First-principles data

non-crystalline InGaZnO4 formed by cooling at 3 kelvin per picosecond, O atom (neighbours Ga at 1.88 Å (which has 4 O), In at 2.22 Å (6 O), In at 2.28 Å (5 O), In at 2.31 Å (6 O)), defect-free, quenched sample 2, 1 eV broadening, energy scale calibrated to ZnO's measured peak by r2SCAN with a full core hole (remark: such values missed their lab check; a learned potential made the glass) → O K-edge XANES onset energy at σ = 0.25 Mb 532.22 eV, O K-edge XAS intensity-weighted average energy (IWAE, 528–548 eV) 538.31 eV, 1st peak energy in O K-XANES (of 2 peaks) 533.8 eV, O K-edge NEXAFS peak energy (2nd peak out of 2) 539.1 eV